DFT results

[LAK on r2SCAN geometries] non-crystalline InGaZnO4, Ga atom (bonded to 4 O; 2.86 Å from the defect) at an O vacancy holding two H (charge +2; as one H on metal and a hydroxyl; the missing O was bonded to 3 In; nearest metals In at 2.0 Å, In at 2.1 Å, In at 2.3 Å, Zn at 3.1 Å and In at 3.2 Å) (remark: such values missed their lab check; a learned potential made the glass): C_Q(⁷¹Ga) = -18.8 MHz